Calculated properties

With GGA-PBEsol, we obtain for a neutral Ag-on-Cu antisite defect in Ag8 Cu1 In3 (P3m1) (48-atom cell, from the pure elements) (remark: doubtful) an E_form of -0.3 eV.
Calculations on a neutral Co-on-Si antisite defect in Ca1 Co2 P1 Si1 (I4mm) (25-atom cell, from the pure elements) with LDA (remark: doubtful: it includes the strain energy of another functional's geometry) yield an E_form of 2.3 eV.
Calculations on a neutral Cr vacancy in Cr1 Rh1 Ti2 (P4/mmm) (32-atom cell, from the pure elements) with BLYP (remark: doubtful: it includes the strain energy of another functional's geometry) yield an E_form of 1.2 eV.
With r²SCAN, we obtain for a neutral Au vacancy in Mg2Pd4AuBi (R-3m) (32-atom cell, from the pure elements) an E_form of 1.7 eV.
With r²SCAN, we obtain for a neutral Al-on-Y antisite defect in Al3 N6 Sc2 Y1 (P-3m1) (48-atom cell, from the pure elements) an E_form of 1.0 eV.
With BEEF-vdW, we obtain for a neutral Ni vacancy (site 3 of 5) in Fe1 Mn3 Ni12 (Cmmm) (32-atom cell, from the pure elements) (remark: doubtful: it includes the strain energy of another functional's geometry) an E_form of 1.7 eV.
Calculations on a neutral Nb vacancy (site 6 of 6) in ordered Ta0.25Nb0.75As0.125P0.875 (Pm) (32-atom cell, from the pure elements) with r²SCAN yield an E_form of 4.5 eV.
Calculations on a neutral Al vacancy (next to 6 Al, 4 Co, 2 Ni and 2 Ru) in Al6 Co3 Ni1 Ru2 (Pmmm) (24-atom cell, from the pure elements) with HSE (remark: doubtful: it includes the strain energy of another functional's geometry) yield an E_form of 4.3 eV.